Calculated properties

Crystal  System  Method  Remark  log10(rate/s⁻¹) per free site, from the gas at 1 Torr and 25 °C  log10(rate/s⁻¹) per free site, from the gas at 1 Torr and 250 °C  log10(rate/s⁻¹) per free site, from the gas at 1 Torr and 600 °C  log10 of the first-order rate constant in s⁻¹ for reaction of the adsorbed reactant at 25 °C  log10 of the first-order rate constant in s⁻¹ for reaction of the adsorbed reactant at 250 °C  log10 of the first-order rate constant in s⁻¹ for reaction of the adsorbed reactant at 600 °C
Si(100)(2×1)-H, one H atop each dimer atom  etch step H2O2(g) → H2O (near the surface, with no covalent bond to it) + O (on its neighbour Si and the site's own Si), with the surface's Si-Si (the named bond) parted (the first reaction of H2O2 near the Si-Si back bond of (*Si)2SiF2; once the site has reacted with 1 HF), simulation cell with a 1.18 nm² cross-section parallel to the surface  transition-state theory on rev-vdW-DF2//r2SCAN+rVV10  r2SCAN+rVV10 missed its lab check on barriers; another bond may react more easily  0.2  1.0  1.6  6.5  8.9  10.2
OH-terminated α-quartz SiO2(0001) (9.7 geminal silanols/nm²)  etch step (*O)2Si(OH)2 + HF(g) → (*O)2SiF(OH) + H2O(g) (HF replacing OH), simulation cell with a 1.44 nm² cross-section parallel to the surface  transition-state theory on rev-vdW-DF2//r2SCAN+rVV10  r2SCAN+rVV10 missed its lab check on barriers  -5.9  -2.5  -0.6  -4.3  2.8  6.5